DFT results

rev-vdW-DF2 run on *CH3CH2CH2 → *CH3CHCH2 + *H over Ir(211) (remark: not checked against measurements) finished: ΔE of reaction with adsorbates at infinite separation = -0.74 eV
optB88-vdW//rev-vdW-DF2 run on reaction Al(C2H5)* → Al* + C2H5* on Al-terminated Al3Ta(110) (remark: this method puts whole depositions too far uphill) finished: ΔE of reaction with adsorbates at infinite separation = -0.12 eV
RPBE//rev-vdW-DF2 run on reaction Ti(CH3CH(CH3)OH)(CH3CH(CH3)O)2(NH)* → Ti(CH3CH(CH3)O)2(NH)* + CH3CH(CH3)OH* on N/Ti-terminated TiN(100) (remark: this method puts whole depositions too far uphill) finished: ΔE of reaction with adsorbates at infinite separation = -0.08 eV
RPBE//r²SCAN+rVV10 run on clean Cu(111) surface, reaction triazole → C2H2N3* + H* (by C-H scission; triazole = 1,2,4-triazole), in-plane cell area 0.88 nm² (remark: not checked against measurements) finished: reaction energy before product desorption, relative to the separated reactants = 0.54 eV